DFT results

Sn4MgBa3O12 in Pmm2, no. 25 by DFT (PBE) => electron effective mass 0.29 m_e
KScBr4 in Cmmm, +3% shear strain between [001] and [100] by DFT (PBE) (remark: doubtful) => electron effective mass 1.83 m_e
anduoite (ruthenium diarsenide), +0.75% uniaxial strain along [010] by PBE+SOC => electron effective mass 0.83 m_e
chalcopyrite zinc silicon phosphide, on the lattice of ZnGeP2 by DFT (PBE) (remark: doubtful) => electron effective mass 0.33 m_e [lab value: unstrained ZnSiP2 (I-42d): electron mass 0.4 m_e (single crystal)]